Simulation summary

PdAl (R-3m) was studied in DFT (r2SCAN), where its theoretical density equals 7.793 g cm⁻³, its nearest-neighbor distance averaged over all atoms equals 2.640 Å and its mean nearest-neighbour (NN) distance of palladium for a coordination number of 8 equals 2.643 Å. Experimentally, PdAl (rhombohedral, R-3) has a density of 7.75 g/cm³ (298 K, X-ray density, X-ray diffraction).

Within DFT-PBEsol, GeBiF5 (C2/c) is found to have a theoretical density of 4.607 g cm⁻³, a nearest-neighbor distance averaged over all atoms of 2.075 Å, a lattice constant b of 7.370 Å, a unit-cell edge length c of 8.631 Å, a β (conventional cell) of 113.2 deg and an average distance from the Ge site to its 4 nearest neighbors of 2.023 Å.